1. tetragonal ZnBe2Se2Te (I-4m2): PET-OMat-S (machine-learned potential) Hill shear modulus 37.50 GPa, modulus of elasticity (Hill average) 93.04 GPa, c11 115.9 GPa, c12 19.59 GPa, c13 42.51 GPa, c33 96.96 GPa